{"compound": "HCOO on O-precovered Ru(10-15) (8.9 O/nm²)", "system": "lateral cell area: 1.35 nm²", "method": "r2SCAN+rVV10//rev-vdW-DF2", "remark": "the same calculation in rev-vdW-DF2 missed its lab check on clean surfaces; the search may have missed a lower arrangement of the layer", "ΔE_form with H2O, CH4 and H2 gases as the energy reference [eV]": 1.00, "adsorption energy penalty vs. the clean surface (positive = weaker binding) [eV]": 0.91}
{"compound": "[Co(C2H7NO)(H2O)4]³⁺(aq) ⇌ [Co(C2H6NO)(H2O)4]²⁺(aq) + H⁺(aq)", "system": "ligand, in any protonation state: ethanolamine", "method": "r2SCAN-D4/SMD//B3LYP-D4 with no outer waters and a literature proton hydration energy", "remark": "the same calculation in ωB97M-V/SMD missed its lab check; the method's mean absolute error on like measurements is 4.0 log units", "acid ionization constant (pK_a) at 25 °C": -6.0}
{"compound": "InP (indium phosphide)", "system": "substitutional nickel on the indium site, -1 charge state with 2 unpaired e⁻, excluding scattering by free carriers", "method": "PBEsol (partly with r2SCAN force constants) + T-matrix and Boltzmann transport", "remark": "the same calculation in r2SCAN missed its lab check on dopants that give free carriers; the defect's scattering is probably a little low; leaves out scattering by the defect's spin or reorientation; rough, as it's largely extrapolated to long waves; from a small supercell, whose images affect the defect strongly; sensitive to a small gap between the defect's levels", "phonon thermal conductivity at 300 K and a defect density of 1 × 10²¹ cm⁻³ [W/m·K]": 3.93}
{"compound": "cubic boron nitride", "system": "substitutional oxygen on the nitrogen site neighboring substitutional carbon on the boron site, charge +1, C3v symmetry, atom: the defect's C, with 3 N as neighbours", "method": "PBEsol at r2SCAN's lattice", "Einstein frequency along the stiffest axis (all other atoms fixed) [cm^-1]": 1022}
{"compound": "GaN (wurtzite), Mg content 12.5% and Sn content 12.5% of cation sites", "system": "fully relaxed, single Ga36Mg6Sn6N48 SQS", "method": "r2SCAN+rVV10", "remark": "not checked against measurements", "lattice parameter a [angstrom]": 3.241, "c lattice parameter [angstrom]": 5.243}
{"compound": "reconstructed bare β-Si3N4(0001)", "system": "one impact of a neutral 5 eV H atom, perpendicular impact, aimed 1.78 Å laterally from a N atom lying 0.8 Å beneath the top and 0.46 Å from a Si atom 1.9 Å beneath the top, 0 K slab", "method": "r2SCAN molecular dynamics", "remark": "not checked against measurements; one trajectory, not a mean", "outgoing angle of the reflected hydrogen atom with respect to the surface normal [deg]": 43, "deflection angle of the reflected H from its incoming direction [deg]": 137}
{"compound": "baddeleyite (zirconium dioxide)", "system": "substitutional silicon on the zirconium site neighboring substitutional calcium on the zirconium site, charge -2, C1 symmetry, atom: the defect's Si, with 4 O as neighbours", "method": "r2SCAN", "Einstein frequency along the stiffest axis (all other atoms fixed) [cm^-1]": 641, "Einstein wavenumber along the intermediate principal axis (all other atoms fixed) [cm^-1]": 614, "Einstein-oscillator wavenumber ν̃_E for one atom vibrating along its axis of smallest force constant in an otherwise rigid lattice [cm^-1]": 554}
{"compound": "non-crystalline In-Zn oxide of metal composition In:Zn = 5:1", "system": "O atom (bonded to 3 In and 1 Zn; 3.12 Å from the defect) at an O vacancy holding one H (charge +1; as H on metal; the missing O was bonded to 4 In; nearest metals In at 2.0 Å, In at 2.4 Å, In at 2.5 Å, In at 2.7 Å and Zn at 3.1 Å)", "method": "HSE06 on r2SCAN geometries", "remark": "such values missed their lab check; a learned potential made the glass", "electric quadrupole coupling constant C_Q of the O-17 nucleus [MHz]": 3.66}
{"compound": "initially bare diamond(100), with symmetric dimers (2×1), after adsorbing 1.0 HF per nm²", "system": "A = 1.01 nm² per surface cell", "method": "r2SCAN+rVV10", "remark": "r2SCAN+rVV10's magnetism here may be an artefact", "mean Bader charge of added H bonded to 1 C [e]": 0.05, "⟨d(H–C)⟩ for added H bonded to 1 C [angstrom]": 1.090}
{"compound": "GaN (gallium nitride)", "system": "substitutional tin on the gallium site neighboring substitutional sulfur on the nitrogen site, M_tot = 0 μ_B at q = +2, M_tot = 1 μ_B at q = +1, metastable state at q = +2", "method": "DD-r2SCAN", "remark": "the pair isn't bound at some charges; from an extrapolated curve; such values missed their lab check", "relaxation energy in charge state +1, from the equilibrium geometry of charge state +2 [eV]": 0.80, "Huang–Rhys factor S for relaxation in charge state +1 from the geometry of charge state +2": 27}
{"compound": "amorphous mixed oxide of indium, gallium and zinc in the atomic proportions 1:3:6", "system": "O atom (bonded to 2 Ga and 1 Zn; 3.57 Å from the defect) at an O vacancy (charge 0; the missing O was bonded to 2 Ga and 1 Zn; nearest metals Ga at 1.0 Å, Ga at 2.0 Å, Zn at 2.4 Å, Zn at 3.1 Å and Zn at 3.6 Å)", "method": "LAK on r2SCAN geometries", "remark": "such values missed their lab check; a learned potential made the glass", "electric quadrupole coupling constant C_Q of the O-17 nucleus [MHz]": 4.54}
{"compound": "amorphous mixed oxide of indium, gallium and zinc in the atomic proportions 1:4:1", "system": "O atom (neighbours Ga at 1.86 Å (which has 4 O), Ga at 1.89 Å (3 O), Zn at 1.98 Å (4 O); 3.09 Å from the defect) at an O vacancy holding one H (charge 0; as H on metal; the missing O was bonded to 3 Ga; nearest metals Ga at 1.8 Å, Ga at 2.1 Å, Ga at 2.3 Å, Zn at 2.8 Å and Ga at 3.1 Å)", "method": "r2SCAN", "remark": "a learned potential made the glass; this form is never the stable one in HSE06", "integrated s spin density within the atom's PAW sphere [electrons]": 0.010, "l = 1 projected spin population in the atom's PAW augmentation sphere [electrons]": 0.045}
{"compound": "initially bare α-Al2O3(1-102), after adsorbing 8.2 HBr per nm²", "system": "1.22 nm² cell", "method": "r2SCAN+rVV10", "remark": "a rebuilt layer, which a real surface needn't reach", "vacuum level shift relative to the unmodified surface, referenced to the electrostatic potential deep in the slab [eV]": 2.83}
{"compound": "2H-tungsten disulfide", "system": "hydrogen interstitial defect, M_tot = 0 μ_B at q = +1, M_tot = 1 μ_B at q = 0, metastable state at q = +1", "method": "r2SCAN", "remark": "one vibration describes it poorly; from an extrapolated curve; such barriers missed their lab check, and real ones can be far lower", "classical e⁻ capture barrier (CCD curve crossing, q_initial = +1) [eV]": 0.04, "nonradiative electron capture barrier in the Marcus approximation, charge state +1 before capture [eV]": 0.01, "Marcus barrier for hole capture in charge state 0 [eV]": 0.01}
{"compound": "gas-phase dissociative ionization e⁻ + GaBr3(OMe2) → GaBr2(OMe2)⁺ + Br + 2 e⁻", "method": "CCSD(T)//ωB97X-D3(BJ)", "remark": "not checked against measurements", "thermochemical onset at 0 K [eV]": 10.21}
{"compound": "CoSi2 (cobalt disilicide)", "space_group": "Fm-3m", "system": "V_Si–He complex, He with 7 Si and 6 Co neighbors", "method": "r2SCAN+rVV10 on rescaled r2SCAN geometries", "remark": "not checked against measurements; a site further from the vacancy may bind it more", "vacancy trapping energy of interstitial helium neglecting zero-point energy (positive when trapping is favorable) [eV]": 0.00, "E_b(He–vacancy) for interstitial He (positive = bound, incl. r²SCAN ZPE) [eV]": 0.01}
{"compound": "the gas-phase abstraction Ir(MeCp)(chd) + F → Ir(cyclo[CH2CHCHCHCHCH])(MeCp) + HF", "system": "chd: 1,3-cyclohexadiene", "method": "PBE0-D3(BJ)//ωB97X-D3(BJ)", "remark": "the same calculation in ωB97M-V missed its lab check on transition metals' reaction enthalpies", "H(products) − H(reactants) at 298 K [kJ mol⁻¹]": -187.9}
{"compound": "hydroxylated wurtzite ZnO(0001) (5.6 bridging OH/nm²)", "system": "surface Zn atom (bonded to 4 O; 1.3 Å below the adsorbate-free surface's top heavy atom; one of 3 alike) beside reacted AlEt3 (split into C4H10Al (on O) and C2H5 (on Zn)), θ = 0.92 nm⁻²", "method": "PBEsol ΔSCF on r2SCAN+rVV10 geometries", "remark": "its lab check passed, but had no case like this; the slab has an unscreened polarization field; the slab's own field lowers the top's lines by roughly 0.2 eV against the substrate's; its calibration, in a metal, may not carry over; other products may be lower", "Zn 2p3/2 binding energy (referenced to the vacuum level of the adsorbate-free surface, calibrated to one measured line) [eV]": 1024.42}
{"compound": "protonolysis reaction B(CH3)2(OH)(g) + H2O(g) → B(CH3)(OH)2(g) + CH4(g)", "method": "transition-state theory with Eckart tunneling on PBE0-D3(BJ)//ωB97X-D3(BJ)", "remark": "the same calculation in ωB97M-V missed its lab check on rates", "log10 k_HPL at 100 °C (k in cm³/molecule/s)": -29.3, "log10 k_HPL at 200 °C (k in cm³/molecule/s)": -26.1, "log10 k_HPL at 300 °C (k in cm³/molecule/s)": -23.9, "log10 k_HPL at 400 °C (k in cm³/molecule/s)": -22.3}
{"compound": "silicon–chlorine bond cleavage by HF in aqueous media on a halogen-etched silicon surface modeled as a Si(SiH3)3–Cl cluster", "system": "3 additional explicit water molecules, 1 M etchant, associative mechanism", "method": "ωB97M-V/SMD//B3LYP-D4", "remark": "this method missed its lab check", "Gibbs free energy difference ΔG at 25 °C of transition state 1 (Si-F formation accompanied by H transfer) with respect to the sum of the isolated reactants [kJ mol⁻¹]": 26.6, "ΔG_IM relative to the sum of the isolated reactants (adduct intermediate, T = 25 °C) [kJ mol⁻¹]": 10.1, "Gibbs free energy change from the separated reactants to the product complex at 25 °C [kJ mol⁻¹]": -3.6}
{"compound": "monoclinic HfO2(001) after fluorination, with 7.6 F atoms/nm² in bridge sites", "system": "surface O atom (bonded to 2 Hf, and to Mo of the adsorbate; 0.1 Å above the adsorbate-free surface's top heavy atom) beside reacted MoF6 (split into F5Mo (on Hf and O) and F (on Hf)), θ = 0.95 nm⁻²", "method": "r2SCAN ΔSCF on r2SCAN+rVV10 geometries", "remark": "its lab check passed, but had no case like this; one of several forms of this termination; the surface is metastable, as it has a lower form; other products may be lower", "O 1s binding energy (referenced to the vacuum level of the adsorbate-free surface, calibrated to one measured line) [eV]": 537.92, "ΔE_B(O 1s) relative to the substrate line [eV]": 1.48, "O 1s core-level shift excluding final-state screening, relative to the same line of the substrate [eV]": 1.49, "ΔBE_final(O 1s) vs. substrate peak [eV]": -0.01}
{"compound": "AlN (wurtzite), Sr content 12.5% and Zr content 12.5% of cation sites", "system": "zero pressure, single Al36Sr6Zr6N48 SQS realization, uniform (no nucleation or domain walls) switching through the layered hexagonal structure", "method": "r2SCAN+rVV10", "remark": "this method missed its lab check; real films switch at far lower fields", "intrinsic switching field from the maximum slope of the energy path, forward [MV/cm]": 29.7, "intrinsic coercive field from max. dE/dP along the path, backward switching [MV/cm]": 33.5}
{"compound": "the reactant complex of the gas-phase protolysis HfCl3F + HF → HfCl2F2 + HCl", "system": "singlet", "method": "PBE0-D3(BJ)//ωB97X-D3(BJ)", "remark": "not checked against measurements", "H(298 K) − ΣH(free reactants, 298 K) [kJ mol⁻¹]": -27.7}
{"compound": "bilayer of BiTeI (Te-Bi-I from the bottom) with its upper layer shifted 7/12 of the cell's long diagonal from AbC CaB stacking", "system": "lateral sites named A, B, C from below, anions in upper case, cations in lower case, AbC AbC at 1/3", "method": "r2SCAN+rVV10", "remark": "not checked against measurements", "E − E(AbC AbC) [meV per unit cell]": 16.12, "interlayer spacing d (between the facing atomic planes) [angstrom]": 3.431, "out-of-plane potential difference (top minus bottom, in vacuum) [mV]": -793.4}
{"compound": "low-density a-InGaZnO4 model with ρ = 4.75 g·cm⁻³", "system": "O atom (bonded to 1 In, 1 Ga and 1 Zn; 3.28 Å from the defect) at an O vacancy holding two H (charge 0; as two H on metals; the missing O was bonded to 2 In, 1 Ga and 1 Zn; nearest metals In at 2.0 Å, Ga at 2.3 Å, Zn at 2.6 Å, In at 2.6 Å and Zn at 3.5 Å)", "method": "LAK on r2SCAN geometries", "remark": "such values missed their lab check; a learned potential made the glass; includes a lasting rearrangement of the glass", "electric quadrupole coupling constant C_Q of the O-17 nucleus [MHz]": 5.28}
{"compound": "amorphous mixed oxide of indium, gallium and zinc in the atomic proportions 1:3:2", "system": "O atom (bonded to 1 In and 2 Ga; 2.79 Å from the defect) at interstitial H (charge -1; as a hydroxyl; nearest metals Ga at 2.4 Å, Zn at 2.5 Å, In at 2.6 Å, Zn at 2.8 Å and Zn at 2.8 Å)", "method": "r2SCAN", "remark": "not checked against measurements; a learned potential made the glass; metals trap two of the electrons, and in HSE06 such forms are almost never as stable as charge +1; without the cell's charged background, about 0.2 eV higher per unit of positive charge; with the core hole its sign may differ", "ΔE_B(O 1s, initial state) with respect to the pristine-film O average [eV]": 0.15, "initial-state O 1s core-level shift (CLS) from the same atom's binding energy in the pristine structure [eV]": 0.03}
{"compound": "the second transition state in the aqueous cleavage of the Si-As bond of SiF3-AsH2 (a cluster model of arsenic-doped silicon) by water", "system": "3 further explicit waters, in pure water, associative path; at this point: H transfer", "method": "B3LYP-D4/C-PCM", "r(Si–As_leaving) [angstrom]": 2.379, "magnitude of the unstable-mode frequency [cm^-1]": 470}
{"compound": "amorphous SiO2 with a surface OH density of 4.1 nm⁻²", "system": "etch step (*O)3SiF + CF2(g) → (*O)2SiF-CF2-*O (CF2 inserting into the Si-O back bond), site Si initially bonded to F (1.58 Å), O (1.60 Å), O (1.61 Å) and O (1.63 Å), breaking the 1.60 Å bond, 1.45 nm² cell", "method": "r2SCAN+rVV10", "remark": "one patch of a glass that a learned potential made; one site of one small amorphous model; the reference surface relaxed to a lower form; the surface is metastable, as it has a lower form; charges from the smooth valence density", "atoms-in-molecules charge on the reacting silicon atom in the transition structure [e]": 3.22, "atoms-in-molecules charge on the reacting oxygen atom in the transition structure [e]": -1.47, "atoms-in-molecules charge on the reacting carbon atom in the transition structure [e]": 1.21}
{"compound": "(2×1)-reconstructed Si(100) carrying one Br on every dimer atom", "system": "etch step (*Si)2SiBr2 + HBr(g) → (*Si)SiBr3 + *SiH (HBr breaking the Si-Si back bond; once the site has reacted with 1 Br2), A = 1.18 nm² per surface cell", "method": "r2SCAN+rVV10", "remark": "not checked against measurements; includes the strain of a crowded layer; one ligand starts as a bridge to another atom", "adsorption energy of the unreacted molecule (negative = exothermic) [eV]": -0.21}
{"compound": "non-crystalline Ga-Zn oxide of metal composition Ga:Zn = 2:1", "system": "Ga atom (bonded to 5 O; 3.43 Å from the defect) at interstitial H (charge +1; as a hydroxyl; nearest metals Ga at 2.2 Å, Ga at 2.4 Å, Ga at 2.6 Å, Ga at 3.1 Å and Zn at 3.3 Å)", "method": "LAK on r2SCAN geometries", "remark": "such values missed their lab check; a learned potential made the glass", "⁷¹Ga quadrupole coupling C_Q (eQV_zz/h) [MHz]": -8.5}
{"compound": "zircon-type ZrSiO4", "system": "substitutional phosphorus on the silicon site neighboring substitutional phosphorus on the silicon site, charge 0, atom: O with 1 P at 1.55 Å and 2 Zr at 2.21 to 2.37 Å, 1.5 Å from the defect", "method": "HSE06 ΔSCF on r2SCAN geometries", "remark": "such values missed their lab check", "O 1s XPS chemical shift relative to the defect-free host [eV]": 1.17}
{"compound": "P-4m2 GaAlAs2 doped with 1.4×10²¹ cm⁻³ Mg (12.5% of the Al sites)", "system": "ordered alloy, periodically repeated neutral dopants, lattice constants fixed at the undoped r2SCAN values, no SOC", "method": "HSE06 on r2SCAN geometries", "remark": "this method missed its lab check", "shift of the absorption onset to higher energy on adding as many holes to the rigid bands of the undoped host [eV]": 0.389, "optical hole mass with E_F shifted rigidly in the undoped host bands to give the same hole count [m_e]": 0.494, "unscreened intraband plasma energy ħω_p of the dopant-free host with the Fermi level rigidly shifted to the same hole density [eV]": 1.95}